{"compound": "tetragonal Cl5MnRb3", "space_group": "I4/mcm, No. 140", "system": "in the Cs3MnCl5 lattice", "method": "HSE06 hybrid DFT", "magnetic moment [μB/atom]": 0.56}
{"compound": "cubic ordered Hf0.5Ti0.5Br3", "space_group": "Fm-3m, No. 225", "method": "sX-LDA", "remark": "not the ground state", "magnetic moment [μB/atom]": 0.25}
{"compound": "orthorhombic chromium antimonate", "space_group": "Cmmm, No. 65", "method": "DFT (PBEsol)", "magnetic moment [μB/atom]": 0.50}
{"compound": "hexagonal Co3FeSc2", "space_group": "P6_3/mmc, No. 194", "method": "r2SCAN meta-GGA", "magnetic moment [μB/atom]": 0.95}
{"compound": "hexagonal Al2GaMn", "space_group": "P6_3/mmc, No. 194", "system": "AFM ↑↓↑↓", "method": "DFT (PBEsol)", "magnetic moment [μB/atom]": 0.00}
{"compound": "MnFe2Ga", "space_group": "P4/mmm", "method": "HISS", "magnetic moment [μB/atom]": 2.39}
{"compound": "triclinic Au3CuNi2Pt6Rh4", "space_group": "P1, No. 1", "method": "DFT (PBEsol)", "remark": "doubtful", "magnetic moment [μB/atom]": 0.17}
{"compound": "orthorhombic Co5Ge3Pd", "space_group": "Amm2, No. 38", "method": "r2SCAN meta-GGA", "magnetic moment [μB/atom]": 0.61}